Simulation summary

the gas-phase dissociation InMe(OH)2⁺ → In(OH)2⁺ + CH3 was studied in ωB97M-V//ωB97X-D3(BJ) (remark: not checked against measurements), where its dissociation energy at 0 K equals 0.84 eV.